DFT results

With r²SCAN with HSE06 band edges, we obtain for an As_Ge center in AgGeO5Sb [C2/c, No. 15] (at the chemical potential limit most favorable to the defect) (remark: further charges may be stable) a midgap formation energy of -0.31 eV.

With r²SCAN+rVV10 with HSE06 band edges, we obtain for an I_Te center in InSiTe [R-3m, No. 166] (at the chemical potential limit most favorable to the defect) a midgap formation energy of 0.64 eV.